[PET-OMat-S (machine-learned potential)] FePt₄Zn in #123: elastic constant C44 = 80.31 GPa, Poisson's ratio (Hill average) = 0.339, longitudinal speed of sound in a polycrystal = 4.061 km/s, transverse speed of sound in a polycrystal = 2.003 km/s, elastic Debye temperature = 273.1 K
[r²SCAN+SOC] PtPdAgGa in #99: energy of formation = -0.42 eV per atom
[PET-OMat-S (machine-learned potential)] InTaO₄ in #63: shear modulus (Hill average) = 36.06 GPa, Young's modulus (Hill average) = 92.08 GPa, Poisson's ratio (Hill average) = 0.277, longitudinal speed of sound in a polycrystal = 4.263 km/s, transverse speed of sound in a polycrystal = 2.369 km/s, elastic Debye temperature = 315.1 K
[rev-vdW-DF2] Pb₂ZnO₂Cl₂ in #12: energy of formation = -1.41 eV per atom
[DFT (LDA)] RbCrSe₂ in #166: largest spin moment on one atom = 2.976 μB
[DFT-r2SCAN] Al7NP6 in I-4m2: hole mass (harmonic mean over directions) = 0.399 m_e
[DFT-HSE06] NaAu3ZrTe4 in P-42m, -3.6% biaxial strain in the (100) plane, other dimensions held: theoretical band gap = 1.43 eV
[EAM (force field)] Pt₃Ag₅ in #65: shear modulus (Hill average) = 43.49 GPa, Young's modulus (Hill average) = 118.7 GPa, energy relative to the R-3m structure = 10.57 meV/atom, Poisson's ratio (Hill average) = 0.365, longitudinal speed of sound in a polycrystal = 3.698 km/s, transverse speed of sound in a polycrystal = 1.707 km/s